{"compound": "zinc oxide (ZnO)", "system": "substitutional silicon impurity at the zinc site, charge +2, C3v symmetry, local vibrational mode: the highest of 3, 2-fold degenerate", "method": "PBEsol at r2SCAN's lattice", "remark": "its lab check passed, but had no case like this", "harmonic wavenumber [cm-1]": 806}
{"compound": "the gas-phase ion-pair formation e⁻ + AcOtBu → CH3C(O)OC(CH3)2⁺ + CH3⁻ + e⁻", "system": "parent molecule: tert-butyl acetate", "method": "r2SCAN-D4//ωB97X-D3(BJ)", "remark": "not checked against measurements", "thermochemical threshold energy at 0 K [eV]": 9.80}
{"compound": "Hf0.5Zr0.5O2:Ge (Pca2₁, Ge on 9.38% of cation sites)", "system": "zero stress, single Zr15Hf14Ge3O64 SQS, single domain, axis 1 ∥ long axis, axis 3 ∥ P (fluorite reference)", "method": "LDA", "remark": "not checked against measurements", "elastic constant C11 [GPa]": 343, "elastic constant C22 [GPa]": 394, "elastic constant C33 [GPa]": 398, "elastic constant C23 [GPa]": 144, "elastic constant C13 [GPa]": 118, "elastic constant C12 [GPa]": 142}
{"compound": "orthorhombic Sb2Se3", "system": "substitutional sodium impurity at the antimony site, substitutional on Wyckoff letter c (multiplicity 4), selenium coordination number 6, mean neighbour distance 2.95 Å", "method": "r2SCAN+rVV10 with HSE06 band edges", "zero phonon line (hole capture at charge -1) [eV]": 0.71, "relaxation energy (hole capture at charge -1) [eV]": 0.43, "mean phonon energy (hole capture at charge -1) [meV]": 3, "lower bound on the Huang Rhys factor (hole capture at charge -1)": 126.7, "classical barrier to nonradiative capture (hole capture at charge -1) [eV]": 0.05}